We ran r2SCAN meta-GGA on Al-substituting Mo at the [001] symmetric tilt Σ5 (310) grain boundary in CsCl-type RuAl (substitutional at an Al site 2.5 Å from the GB plane, one solute per 0.84 nm²) (remark: not checked against measurements) and found that its segregation energy from a substitutional site in bulk RuAl (negative if bound) is 0.78 eV.